Calculated properties

At the HSE06 level, the Cr-Mn-Al compound Cr$_3$MnAl$_2$ (#99) (using the Cr$_3$MnGa$_2$ cell parameters) shows a lowest q = 0 optical phonon frequency ν$_{opt}$ (minus sign if imaginary) of 165.5 cm^-1.